{"compound": "In-Zn-O in the amorphous phase (In:Zn at. ratio 1:2)", "system": "O atom (bonded to 2 In and 2 Zn; 3.27 Å from the defect) at interstitial H (charge +1; as a hydroxyl; nearest metals Zn at 2.3 Å, In at 2.6 Å, In at 2.8 Å, In at 2.9 Å and Zn at 3.2 Å)", "method": "LAK on r²SCAN geometries", "remark": "such values missed their lab check; a learned potential made the glass", "C_Q(¹⁷O) [MHz]": -1.14}